First-principles data

In2Sc2Y4SN7 in Imm2, dopants on mutually distant sites; PET-OMat-S (machine-learned potential); interaction energy of the pair (negative for attraction): 0.270 eV
W9Ga2Si16 in P1, middle pair; r2SCAN+SOC (remark: doubtful: it includes the strain energy of another functional's geometry); interaction energy of the pair (negative for attraction): 0.147 eV
In2Ga2Al2Sb5As in P3m1, far pair; MACE-MPA-0+D3(BJ) (machine-learned potential); interaction energy of the pair (negative for attraction): -0.227 eV
ordered LiI0.875Br0.125 in Fmmm, two dopants in close proximity; AM05 (remark: doubtful: it includes the strain energy of another functional's geometry); interaction energy of the pair (negative for attraction): -0.018 eV
Ga12SbTe8Se3 in Cm, two dopants in close proximity; PET-OMat-S (machine-learned potential) (remark: doubtful: it includes the strain energy of another functional's geometry); interaction energy of the pair (negative for attraction): -0.115 eV
Al5GeH18 in Cm, intermediate pair; revPBE (remark: doubtful: it includes the strain energy of another functional's geometry); interaction energy of the pair (negative for attraction): -0.404 eV
Th3YP7Cl in Cm, dopants on mutually distant sites; SevenNet-0 (machine-learned potential); interaction energy of the pair (negative for attraction): 0.637 eV
Mg3Ni18Pt2B6 in Cm, far pair; PET-OMat-S (machine-learned potential); interaction energy of the pair (negative for attraction): 0.089 eV